Relaxed structures from a DFT study of the reaction Si3H8* → SiH3SiHSiH3* + H* on Si-terminated C54-TiSi2(111) precovered with 4.4 CH3CH(CH3)O per nm²

They can include metastable forms and reference structures, such as a clean host or a free molecule. Learned potentials proposed many of the starting structures, and made any amorphous part.

A slab (C18H42O6Si48Ti24), relaxed in rev-vdW-DF2 with the first 30 atoms held:
138
Lattice="11.8869 0 0 -3.2621 11.4608 0 0 0 27.5" pbc="T T F"
Si 0.07 2.651 6
Si 6.014 2.651 6
Si 2.945 6.471 6
Si 8.889 6.471 6
Si -0.123 10.292 6
Si 5.82 10.292 6
Si 3.042 1.896 6.934
Si 8.986 1.896 6.934
Si -0.026 5.716 6.934
Si 5.917 5.716 6.934
Si 2.849 9.536 6.934
Si 8.792 9.536 6.934
Ti 5.072 0.384 7.256
Ti 11.016 0.384 7.256
Ti 2.004 4.204 7.256
Ti 7.947 4.204 7.256
Ti -1.065 8.024 7.256
Ti 4.879 8.024 7.256
Ti -0.968 3.448 8.19
Ti 4.975 3.448 8.19
Ti 1.907 7.269 8.19
Ti 7.85 7.269 8.19
Ti -1.162 11.089 8.19
Ti 4.782 11.089 8.19
Si 1.062 1.936 8.512
Si 7.005 1.936 8.512
Si 3.937 5.757 8.512
Si 9.88 5.757 8.512
Si 0.868 9.577 8.512
Si 6.812 9.577 8.512
Si 9.926 1.202 9.446
Si 3.811 8.852 9.422
Si 3.987 1.185 9.457
Si 0.919 5.04 9.452
Si 6.896 5.033 9.45
Si -2.133 8.853 9.473
Si 2.914 3.45 9.684
Si 8.869 3.447 9.718
Si -0.17 7.294 9.732
Si 5.812 7.269 9.716
Si 8.669 11.092 9.708
Si 2.714 11.105 9.755
Si -0.09 2.713 10.514
Si 5.903 2.687 10.53
Si 5.678 10.328 10.55
Si 2.888 6.507 10.56
Si 8.766 6.559 10.598
Si -0.212 10.342 10.816
Ti 1.937 1.214 11.025
Ti 1.862 8.781 11.017
Ti 7.945 1.157 11.128
Ti 4.905 4.999 11.13
Ti -1.086 5.029 11.153
Ti 7.756 8.875 11.185
Ti 10.881 0.417 11.856
Ti 1.915 4.225 11.871
Ti 7.808 4.236 11.861
Ti 4.763 8.026 11.883
Ti 4.89 0.369 12.038
Si 3.878 2.71 12.095
Si 0.957 6.52 12.111
Ti -1.113 8.009 12.069
Si 9.76 2.725 12.248
Si 3.684 10.314 12.242
Si 6.848 6.567 12.258
Si -2.183 10.44 12.327
Si 6.231 2.514 12.865
Si 0.217 2.589 12.853
Si 5.987 10.187 13.046
Si 3.268 6.231 13.094
Si 9.13 6.193 13.149
O -0.261 8.708 14.072
H 1.477 7.65 14.19
Si -0.821 10.298 14.224
O 0.504 11.386 14.202
H 2.534 2.482 14.441
H 4.752 3.951 14.601
O 6.059 10.28 14.728
H 4.745 1.613 14.777
O 9.217 5.976 14.806
O 3.53 6.383 14.758
H -0.314 6.109 14.879
C 0.734 8.005 14.919
H 8.4 1.313 15.021
H 7.933 4.353 15.03
H 4.015 10.565 14.968
C 3.937 1.013 15.222
H 10.282 3.523 15.168
C 2.696 1.881 15.345
H 1.905 9.759 15.331
H 8.442 10.833 15.318
H 8.83 8.36 15.355
H 1.798 1.284 15.533
H 5.687 5.155 15.505
C 4.808 4.498 15.552
H 2.654 4.726 15.642
C 8.679 4.924 15.625
C 0.094 6.824 15.604
C 4.95 10.681 15.556
O -1.434 10.471 15.741
C 3.565 5.345 15.76
C 8.383 0.686 15.926
C 1.45 8.924 15.873
C 9.806 3.988 16.045
C -2.832 10.381 16.12
H 2.822 2.57 16.193
H 0.854 6.305 16.205
H -0.724 7.146 16.264
H 2.262 8.353 16.34
C 8.671 8.926 16.284
H 4.952 3.775 16.37
H 4.811 8.711 16.427
H 9.334 0.829 16.463
H 7.249 6.294 16.521
H 2.096 11.428 16.514
C 4.424 0.535 16.582
H 7.56 1.029 16.572
H 10.572 4.546 16.604
H 7.61 8.835 16.55
H 9.416 3.189 16.692
H 0.782 9.302 16.659
C 8 5.555 16.832
C 4.887 9.756 16.76
C 3.572 5.978 17.144
H 9.28 8.463 17.077
H 0.404 11.403 17.108
H 4.631 1.437 17.18
H 0.508 0.777 17.264
H 2.686 6.601 17.322
H 4.47 6.601 17.274
H 7.503 4.783 17.44
H 5.787 9.866 17.384
H 4.01 9.99 17.382
C -3.005 11.177 17.405
H 8.744 6.066 17.461
H 7.839 11.114 17.75
H 3.59 5.188 17.911
H -2.356 10.766 18.194
